Computed values

| Compound | Symmetry | Case | Method | Remark | Result |
|---|---|---|---|---|---|
| GaP | F-43m | slip by 1/2[1-10] on (111), in the shuffle set, under 2% compressive biaxial strain in the plane | r²SCAN | not checked against measurements | γus (normal and lateral relaxation) 1424 mJ/m²; normalised shear displacement at the peak of the γ-line, relaxed laterally and along the normal 0.5 |
| hexagonal boron nitride | P6_3mc | slip by [0001] on (10-10), between atomic planes 1.47 Å apart | PBEsol on r²SCAN geometries | not checked against measurements; the true top may lie between two points; the crystal came apart on this path, so it's no barrier to slip | γ_usf with in-plane atomic positions held fixed and relaxation along the plane normal 8072 mJ/m² |
| cubic indium monophosphide | F-43m | slip by 1/2[1-10] on (111), in the shuffle set, under 2% tensile biaxial strain in the plane | r²SCAN | not checked against measurements | γ_usf with in-plane atomic positions held fixed and relaxation along the plane normal 1065 mJ/m²; fractional slip displacement at the energy maximum, relaxed only along the plane normal 0.5; ideal shear strength (atoms relaxed only normal to the slip plane) 8.41 GPa |
| cubic germanium | Fd-3m | slip by 1/2[1-10] on (111), in the shuffle set, under 3% compressive strain along the plane's normal, counting the work against that constant stress | PBEsol on r²SCAN geometries | not checked against measurements | γus (normal and lateral relaxation) 1109 mJ/m² |
| cubic BeCu | Pm-3m | slip by 1/2[11-1] on (112) | r²SCAN | not checked against measurements | γ_usf with in-plane atomic positions held fixed and relaxation along the plane normal 846 mJ/m²; fractional slip displacement at the energy maximum, relaxed only along the plane normal 0.52; ideal shear strength (atoms relaxed only normal to the slip plane) 11.43 GPa; generalised stacking fault energy at complete slip, with relaxation restricted to the normal direction 353 mJ/m² |
| AlN | P63mc | slip by 1/3[2-1-10] on (0001), in the shuffle set | r²SCAN | not checked against measurements | γ_usf with in-plane atomic positions held fixed and relaxation along the plane normal 2866 mJ/m²; fractional slip displacement at the energy maximum, relaxed only along the plane normal 0.5; ideal shear strength (atoms relaxed only normal to the slip plane) 29.73 GPa |
| cubic tantalum(IV) carbide | Fm-3m | slip by 1/2[1-10] on (111) | LDA on r²SCAN geometries | not checked against measurements | γus (normal and lateral relaxation) 1761 mJ/m² |
| ZnTe | F-43m | slip by 1/2[1-10] on (111), in the shuffle set, with 2×10²⁰ free holes per cm³ | PBEsol on r²SCAN geometries | not checked against measurements | γus (normal and lateral relaxation) 633 mJ/m² |